Calculated properties

With r2SCAN+rVV10, we obtain for the reaction O-[C3H9Si]* + Ni(dmap)2 → O-Ni(dmap)* + [C3H9Si]dmap (Ni(dmap)2 = bis(1-dimethylamino-2-propoxo)nickel) at a full inhibitor layer of (dimethylamino)trimethylsilane (bound by SiMe3(NMe2) + H* → SiC3H9* + C2H7N; 2.8 per nm²) on OH-terminated amorphous SiO$_2$ (4.1 OH nm⁻²) (cell footprint 1.45 nm²) (remark: not checked against measurements; a higher saddle may lie on the way; crowded by its periodic images; one patch of a glass that a learned potential made; the slab has a lower form) a barrier height measured from the adsorbed state of 2.63 eV.
Calculations on the reaction C2H5O* + H2 → EtOH + H* at a full inhibitor layer of ethanol (bound by EtOH + OH* → C2H5O* + H2O; 4.5 per nm²) on hydroxylated m-ZrO$_2$($\bar{1}$11) surface (4.5 bridging OH/nm²) (cell footprint 1.33 nm²) with r2SCAN+rVV10 (remark: this method missed its lab check on layers' densities and losses) yield a barrier height measured from the adsorbed state of 1.33 eV, an apparent activation energy relative to the separated reactants of 1.21 eV, an energy of the adsorbed products relative to the separated reactants of 0.88 eV, a ΔE, separated reactants → separated products of 2.04 eV and a desorption energy of the gaseous by-product of 1.17 eV.